## B2 MnZn (Pm-3m)
DFT (r2SCAN) results
remark: without LO-TO splitting
top optical phonon: 215 cm⁻¹

## InTlBi2 (I-42d)
DFT-PBEsol results
remark: without LO-TO splitting
top optical phonon: 138 cm⁻¹

## ZrIrCuIn (F-43m)
DFT (r2SCAN) results
remark: without LO-TO splitting
top optical phonon: 189 cm⁻¹

## orthorhombic CoPt3O6 (Cmmm), P = 2 GPa
DFT-PBEsol results
remark: not the ground state; without LO-TO splitting
top optical phonon: 735 cm⁻¹